We ran ωB97M-V/C-PCM//B3LYP-D4 on the aqueous cleavage of the Si-Ge bond of SiH(GeH3)(OH)-GeH3 (a cluster model of SiGe) by F⁻ with NH4⁺ (3 further explicit waters, etchant at 1 mol/L, its parts already together, associative path) (remark: this method missed its lab check; no saddle was found, so a constrained structure stands in for it) and found that its ΔG of TS1 for Si-F bond formation at 25 °C with respect to the separate reactants is 32.0 kJ mol⁻¹.

We ran LC-ωPBE-D3(BJ)/SMD//B3LYP-D4 on the aqueous cleavage of the Si-H bond of Si-H at a corner of a ten-atom cage cut from silicon and capped with H, as on a (111) face (a cluster model of silicon) by F⁻ with NH4⁺ (3 additional explicit water molecules, 1 M preassociated etchant, associative pathway) (remark: this method missed its lab check; no saddle was found, so a constrained structure stands in for it; in ωB97M-V/SMD it lies below a neighboring minimum, so is no barrier from that side) and found that its ΔG of TS1 for Si-F bond formation at 25 °C with respect to the separate reactants is 68.7 kJ mol⁻¹.

We ran r²SCAN-D4/SMD//B3LYP-D4 on the Si–Si cleavage step in silicon wet etching by aqueous OH⁻ with N(CH3)4⁺ (cluster model SiF3-SiH3) (3 additional explicit water molecules, 1 M preassociated etchant, associative pathway) (remark: this method missed its lab check; no saddle was found, so a constrained structure stands in for it) and found that its ΔG‡(TS1) vs. separated reactants (Si–O formation + H transfer, 25 °C) is 32.8 kJ mol⁻¹.

We ran ωB97M-V/SMD//B3LYP-D4 on HF-mediated Si–O bond scission in the SiO2 model cluster SiF3-OSiH3 in water (microsolvated by 6 extra waters, 1 mol/L etchant, associative route) (remark: this method missed its lab check; no saddle was found, so a constrained structure stands in for it) and found that its ΔG of TS1 for Si-F bond formation at 25 °C with respect to the separate reactants is 31.9 kJ mol⁻¹.

When the aqueous cleavage of the Si-N bond of Si(NH2)3-N(SiH3)2 (a cluster model of silicon nitride) by water (helped by acetic acid) (3 further explicit waters, etchant at 1 mol/L, associative path) is calculated with r²SCAN-D4/SMD//B3LYP-D4 (remark: this method missed its lab check; no saddle was found, so a constrained structure stands in for it), the ΔG of TS1 for Si-O bond formation at 25 °C with respect to the separate reactants is 17.4 kJ mol⁻¹.

We ran ωB97M-V/SMD//B3LYP-D4 on aqueous acid attack by H3O⁺ on cluster-modeled InP (InCl2(H2O)-PH2) with hydrolytic In-P bond rupture (1 M etchant, +3 explicit H2O, hydrolytic cleavage) (remark: this method missed its lab check; includes the metal's uptake of water; the metal may hold too few waters) and found that its free energy of transition state TS1 above the separated reactants, transfer of 2 H, 25 °C is 67.0 kJ mol⁻¹.

When the Si–Si cleavage step in silicon wet etching by aqueous OH⁻ with N(CH3)4⁺ (cluster model SiHF2-SiH3) (3 additional explicit water molecules, 1 M preassociated etchant, associative pathway) is calculated with LC-ωPBE-D3(BJ)/SMD//B3LYP-D4 (remark: this method missed its lab check; no saddle was found, so a constrained structure stands in for it), the ΔG of TS1 for Si-O bond formation at 25 °C with respect to the separate reactants is 27.8 kJ mol⁻¹.

We ran ωB97M-V/SMD//B3LYP-D4 on the aqueous cleavage of the Si-Br bond of Si(SiH3)3-Br (a cluster model of silicon after a halogen's etch) by acid hydrolysis with H3O⁺ (1 further explicit water, etchant at 1 mol/L, associative path) (remark: this method missed its lab check; no saddle was found, so a constrained structure stands in for it; with so few waters the separated reactants lie too high, so the etchant seems too reactive) and found that its ΔG of TS1 for Si-O bond formation at 25 °C with respect to the separate reactants is 82.5 kJ mol⁻¹ and its G(TS2) − G(separated reactants) for the Si–Br bond-breaking step at 25 °C is 116.0 kJ mol⁻¹.

We ran PBE0-D3(BJ)/SMD//B3LYP-D4 on the reaction of the HF2⁻ anion with Y(OH)2(H2O)–OY(OH)2(H2O) (model compound for Y2O3) that cleaves the Y–O linkage in water (3 additional explicit H₂O, etchant at 1 mol L⁻¹, path starting with binding of the new group at the metal center) (remark: this method missed its lab check; includes the metal's uptake of water; the metal may hold too few waters; forms with a further bridge, which can be much lower, were left out) and found that its ΔG of TS1 for Y-F bond formation at 25 °C with respect to the separate reactants is -44.8 kJ mol⁻¹ and its ΔG of TS2 vs. separated reactants (Y–F formation, 25 °C) is -67.4 kJ mol⁻¹.

We ran ωB97M-V/C-PCM//B3LYP-D4 on the Si-Si bond-breaking attack of NH2O⁻(aq) on the Si(SiH3)2F-SiH3 cluster model of silicon (microsolvated by 3 extra waters, 1 mol/L etchant, associative route) (remark: this method missed its lab check; no saddle was found, so a constrained structure stands in for it) and found that its ΔG of TS1 for Si-O bond formation at 25 °C with respect to the separate reactants is 30.9 kJ mol⁻¹.

When breaking of the zirconium-oxygen (Zr-O) bond of the ZrO2 model cluster Zr(OH)3-OZr(OH)3 by ethanedioic acid in water (3 additional explicit H₂O, etchant at 1 mol L⁻¹, path starting with binding of the new group at the metal center) is calculated with ωB97M-V/SMD//B3LYP-D4 (remark: this method missed its lab check; in ωB97M-V/SMD it lies below a neighboring minimum, so is no barrier from that side; includes the metal's uptake of water; the metal may hold too few waters; forms with a further bridge, which can be much lower, were left out), the ΔG of TS1 for Zr-O bond formation at 25 °C with respect to the separate reactants is -91.6 kJ mol⁻¹.

We ran r²SCAN-D4/SMD//B3LYP-D4 on Ge–O bond cleavage by F⁻ in the germanium silicate cluster model GeF3-OSi(OH)3 in aqueous solution (microsolvated by 3 extra waters, 1 mol/L etchant, associative route) (remark: this method missed its lab check; no saddle was found, so a constrained structure stands in for it; in ωB97M-V/SMD it lies below a neighboring minimum, so is no barrier from that side) and found that its ΔG of TS1 for Ge-F bond formation at 25 °C with respect to the separate reactants is -1.1 kJ mol⁻¹.

When the aqueous cleavage of the B-O bond of B(OH)F-OSi(OH)3 (a cluster model of borosilicate glass) by F⁻ with NH4⁺ (3 additional explicit water molecules, 1 M preassociated etchant, associative pathway) is calculated with ωB97M-V/C-PCM//B3LYP-D4 (remark: this method missed its lab check; in ωB97M-V/SMD it lies below a neighboring minimum, so is no barrier from that side), the ΔG of TS1 for B-F bond formation at 25 °C with respect to the separate reactants is 12.0 kJ mol⁻¹ and the free energy of the hydrogen-transfer transition state TS2 with respect to the isolated reactants at 25 °C is 33.1 kJ mol⁻¹.

When the aqueous cleavage of the Si-O bond of Si(OSi(OH)3)(OH)2-OSi(OH)3 (a cluster model of SiO2) by water (helped by H3PO4) (microsolvated by 3 extra waters, 1 mol/L etchant, associative route) is calculated with LC-ωPBE-D3(BJ)/SMD//B3LYP-D4 (remark: this method missed its lab check; in ωB97M-V/SMD it lies below a neighboring minimum, so is no barrier from that side), the ΔG of TS1 for Si-O bond formation at 25 °C with respect to the separate reactants is 54.8 kJ mol⁻¹.

We ran ωB97M-V/C-PCM//B3LYP-D4 on the aqueous cleavage of the Ge-Si bond of GeH-Si at a corner of a ten-atom cage cut from silicon and capped with H, as on a (111) face, with Si elsewhere (a cluster model of SiGe) by OH⁻ (with 3 extra water molecules treated explicitly, 1 mol L⁻¹ etchant, direct pathway involving no adduct) (remark: this method missed its lab check) and found that its Gibbs free energy of the first transition state (Ge-O bond formation and Ge-Si bond cleavage) relative to the separated reactants at 25 °C is 129.5 kJ mol⁻¹.

We ran PBE0-D3(BJ)/SMD//B3LYP-D4 on Ge–Si bond oxidation in Ge(SiH3)(OH)F-SiH3 (SiGe model cluster) by aqueous HO2⁻ (stepwise oxidation mechanism, 3 additional explicit waters, etchant concentration 1 mol/L) (remark: this method missed its lab check; no saddle was found, so a constrained structure stands in for it) and found that its ΔG of TS1 for Si-O bond formation at 25 °C with respect to the separate reactants is 19.0 kJ mol⁻¹ and its G(TS2) − G(separated reactants) for the Ge–Si bond-breaking step at 25 °C is 5.0 kJ mol⁻¹.

When the aqueous cleavage of the Ge-Ge bond of GeH-Ge at a corner of a ten-atom cage cut from germanium and capped with H, as on a (111) face (a cluster model of germanium) by water (direct mechanism in pure water, no adduct, 3 extra explicit H2O) is calculated with ωB97M-V/C-PCM//B3LYP-D4 (remark: this method missed its lab check; no saddle was found, so a constrained structure stands in for it), the free energy of activation for step 1 (Ge-Ge bond rupture with Ge-O bond formation) relative to the separate reactants at 25 °C is 179.5 kJ mol⁻¹.

We ran PBE0-D3(BJ)/SMD//B3LYP-D4 on the aqueous cleavage of the Si-Br bond of Si(SiH3)3-Br (a cluster model of silicon after a halogen's etch) by HF2⁻ (2 further explicit waters, etchant at 1 mol/L, associative path) (remark: this method missed its lab check; no saddle was found, so a constrained structure stands in for it) and found that its ΔG of TS1 for Si-F bond formation at 25 °C with respect to the separate reactants is 33.7 kJ mol⁻¹ and its G(TS2) − G(separated reactants) for the Si–Br bond-breaking step at 25 °C is -7.6 kJ mol⁻¹.

When the oxidative attack of aqueous H2O2, together with HF, on the Ge–Si bond of the SiGe model cluster Ge(SiH3)3-SiH3 (3 additional explicit water molecules, 1 M preassociated etchant, stepwise oxidation) is calculated with r²SCAN-D4/SMD//B3LYP-D4 (remark: this method missed its lab check; in ωB97M-V/SMD it lies below a neighboring minimum, so is no barrier from that side), the ΔG‡(TS1) relative to separated reactants (Si–O formation + 2 H transfers, 25 °C) is 83.2 kJ mol⁻¹.

We ran r²SCAN-D4/SMD//B3LYP-D4 on the H2SO4-assisted hydrolysis of the Si-O bond of Si(OH)3-OH in aqueous solution (3 additional explicit water molecules, 1 M preassociated etchant, associative pathway) (remark: this method missed its lab check; in ωB97M-V/SMD it lies below a neighboring minimum, so is no barrier from that side) and found that its ΔG‡(TS1) vs. separated reactants (Si–O formation + H transfer, 25 °C) is 49.9 kJ mol⁻¹ and its free energy of the hydrogen-transfer transition state TS2 with respect to the isolated reactants at 25 °C is 46.1 kJ mol⁻¹.

When the aqueous cleavage of the Si-C bond of SiF3-CH=CH2 (a cluster model of a low-k film, as made or after a plasma) by F⁻ (microsolvated by 3 extra waters, 1 mol/L etchant, associative route) is calculated with r²SCAN-D4/SMD//B3LYP-D4 (remark: this method missed its lab check; no saddle was found, so a constrained structure stands in for it; in ωB97M-V/SMD it lies below a neighboring minimum, so is no barrier from that side), the ΔG of TS1 for Si-F bond formation at 25 °C with respect to the separate reactants is 26.2 kJ mol⁻¹.

We ran ωB97M-V/C-PCM//B3LYP-D4 on the aqueous cleavage of the Si-H bond of SiH(OH)2-H by water (3 further explicit waters, in pure water, associative path) (remark: this method missed its lab check; in ωB97M-V/SMD it lies below a neighboring minimum, so is no barrier from that side) and found that its ΔG‡(TS1) vs. separated reactants (Si–O formation + H transfer, 25 °C) is 77.1 kJ mol⁻¹.

When the aqueous cleavage of the In-O bond of In(OH)2(H2O)-OZn(OH)(H2O)2 (a cluster model of an oxide of In, Ga, Zn or Sn, such as IGZO or ITO) by H3PO4 (3 additional explicit H₂O, etchant at 1 mol L⁻¹, path starting with binding of the new group at the metal center) is calculated with PBE0-D3(BJ)/SMD//B3LYP-D4 (remark: this method missed its lab check; includes the metal's uptake of water; the metal may hold too few waters; forms with a further bridge, which can be much lower, were left out), the ΔG of TS1 for In-O bond formation at 25 °C with respect to the separate reactants is -41.4 kJ mol⁻¹, the relative Gibbs energy ΔG of the intermediate (bond uncleaved, incoming non-water group bound to the metal, 25 °C, separated reactants as zero) is -76.4 kJ mol⁻¹ and the Gibbs free energy ΔG at 25 °C of the second transition state, in which the In–O bond breaks and H is transferred, referenced to infinitely separated reactants is -47.7 kJ mol⁻¹.

When the aqueous cleavage of the Ge-Ge bond of GeH2-Ge on an edge of a ten-atom cage cut from germanium and capped with H, as on a (100) face (a cluster model of germanium) by F⁻ (with 3 extra water molecules treated explicitly, 1 mol L⁻¹ etchant, direct pathway involving no adduct) is calculated with PBE0-D3(BJ)/SMD//B3LYP-D4 (remark: this method missed its lab check; no saddle was found, so a constrained structure stands in for it), the free energy of activation for step 1 (Ge-Ge bond rupture with Ge-F bond formation) relative to the separate reactants at 25 °C is 144.8 kJ mol⁻¹ and the ΔG of TS2 vs. separated reactants (Ge–O formation, 25 °C) is 144.0 kJ mol⁻¹.

When Si–H bond cleavage in the silicon cluster model Si(SiH3)2(OH)-H by OH⁻ in aqueous solution (microsolvated by 3 extra waters, 1 mol/L etchant, associative route) is calculated with DLPNO-CCSD(T)/CBS//B3LYP-D4 plus ωB97M-V/SMD solvation (remark: this method missed its lab check; no saddle was found, so a constrained structure stands in for it), the ΔG of TS1 for Si-O bond formation at 25 °C with respect to the separate reactants is 36.6 kJ mol⁻¹ and the G(TS2) − G(separated reactants) for the Si–H bond-breaking step at 25 °C is 48.4 kJ mol⁻¹.

We ran LC-ωPBE-D3(BJ)/SMD//B3LYP-D4 on Ge–Si bond oxidation in GeH2(OH)-SiH3 (SiGe cluster model) by aqueous H2SO5 (3 additional explicit water molecules, 1 M preassociated etchant, stepwise oxidation) (remark: this method missed its lab check; in ωB97M-V/SMD it lies below a neighboring minimum, so is no barrier from that side) and found that its ΔG‡(TS1) relative to separated reactants (Si–O formation + 2 H transfers, 25 °C) is 71.2 kJ mol⁻¹.

We ran ωB97M-V/C-PCM//B3LYP-D4 on HF-mediated In–P bond scission in the InP model cluster InCl2(H2O)-PH2 in water (3 additional explicit H₂O, etchant at 1 mol L⁻¹, path starting with binding of the new group at the metal center) (remark: this method missed its lab check; includes the metal's uptake of water; the metal may hold too few waters) and found that its Gibbs free energy change from the isolated reactants to the first transition state, which involves hydrogen transfer, at 25 °C is 51.3 kJ mol⁻¹ and its Gibbs free energy of Int-1 referenced to reactants at infinite separation, bond whole, no new group besides water on the metal, T = 25 °C is -2.0 kJ mol⁻¹.

We ran r²SCAN-D4/SMD//B3LYP-D4 on GeH2(SiH3)–SiH3 + H2O (aqueous Ge–Si cleavage, SiGe cluster model) (direct mechanism in pure water, no adduct, 4 extra explicit H2O) (remark: this method missed its lab check; a structure keeps a stray imaginary mode) and found that its Gibbs energy of the first transition state relative to the separated reactants (2 Ge-O bonds form and Ge-Si breaks, 25 °C) is 199.5 kJ/mol.

We ran PBE0-D3(BJ)/SMD//B3LYP-D4 on the aqueous cleavage of the Si-O bond of Si(OH)3-OAs(OH)2 (a cluster model of arsenic-doped oxide) by H3PO4 with H3O⁺ (3 additional explicit water molecules, 1 M preassociated etchant, associative pathway) (remark: this method missed its lab check) and found that its ΔG‡(TS1) vs. separated reactants (Si–O formation + H transfer, 25 °C) is 44.9 kJ mol⁻¹, its free energy of the adduct intermediate relative to the isolated reactants at 25 °C is 31.8 kJ mol⁻¹, its ΔG_TS2 (Si-O breaking + 2 H transfers, T = 25 °C, relative to the free reactants) is 52.3 kJ mol⁻¹ and its free energy of the product complex with respect to the isolated reactants at 25 °C is 2.1 kJ mol⁻¹.

We ran r²SCAN-D4/SMD//B3LYP-D4 on the aqueous cleavage of the Zr-O bond of Zr(OH)3-OZr(OH)3 (a cluster model of ZrO2) by H3PO4 (no further explicit waters, etchant at 1 mol/L, a path on which the metal first binds the new group) (remark: this method missed its lab check; in ωB97M-V/SMD it lies below a neighboring minimum, so is no barrier from that side; includes the metal's uptake of water; the metal may hold too few waters; forms with a further bridge, which can be much lower, were left out) and found that its ΔG of TS1 for Zr-O bond formation at 25 °C with respect to the separate reactants is -31.7 kJ mol⁻¹ and its free energy of the hydrogen-transfer transition state TS2 with respect to the isolated reactants at 25 °C is -38.8 kJ mol⁻¹.

We ran ωB97M-V/C-PCM//B3LYP-D4 on Ge–Si bond oxidation in Ge(SiH3)(OH)F-SiH3 (SiGe cluster model) by aqueous H2O2 (stepwise oxidation mechanism, 3 additional explicit waters, etchant concentration 1 mol/L) (remark: this method missed its lab check; no saddle was found, so a constrained structure stands in for it) and found that its ΔG‡(TS1) relative to separated reactants (Si–O formation + 2 H transfers, 25 °C) is 81.5 kJ mol⁻¹.

We ran LC-ωPBE-D3(BJ)/SMD//B3LYP-D4 on Si-O bond breaking by H2O, with assistance from H3PO4, in the water-solvated Si(OSiH3)(OH)2-OH cluster model of SiO2 (microsolvated by 3 extra waters, 1 mol/L etchant, associative route) (remark: this method missed its lab check; in ωB97M-V/SMD it lies below a neighboring minimum, so is no barrier from that side) and found that its ΔG‡(TS1) vs. separated reactants (Si–O formation + H transfer, 25 °C) is 65.9 kJ mol⁻¹ and its ΔG_TS2 (Si-O breaking + 2 H transfers, T = 25 °C, relative to the free reactants) is 74.3 kJ mol⁻¹.